B5N3As2 [R3m, no. 160]
functional: PBEsol
E_form: -0.14 eV atom⁻¹